Computed values

Calculations on ScNbSb [Pnma] with r2SCAN yield a volume of 21.2 Å3/atom.

With r2SCAN, we obtain for trigonal strontium tantalum oxide (Sr5Ta4O15) [#164] an electron effective mass of 1.20 m₀.

With r²SCAN+rVV10, we obtain for monoclinic CsN2H6Te [#15] a lightness (L*) of 37, a redness (a*) of 7, a yellowness (b*) of -16 and a chroma in the CIE L*a*b* colour space of 17.

With r2SCAN, we obtain for cubic manganese chromium germanide (Mn2CrGe) [#225] a magnetic moment of 0.99 μ_B/atom.